crystal	symmetry	theory	atomic volume [A^3/atom]
ordered Sn₀.₅Ge₀.₅S	#8	PBEsol	21.4